* one HF molecule on free-standing monolayer h-BN with a triangular nine-atom hole (six B and three N) whose 9 rim atoms each carry one H: r2SCAN+rVV10 (remark: a lower path may be missing) zero-point contribution to the permeation TS energy with respect to the isolated gas-phase species 0.031 eV
* one N2 molecule on free-standing graphene with a divacancy whose 4 rim atoms are replaced by O: r2SCAN+rVV10 zero-point contribution to the permeation TS energy with respect to the isolated gas-phase species 0.088 eV